Simulation summary

Mo₃BaS₃ [P6₃/m] by r2SCAN => shear elastic modulus 34 GPa, elastic modulus 88 GPa
CuPt-ordered In₀.₅Ga₀.₅P [R3m] by r2SCAN => bulk modulus B 75 GPa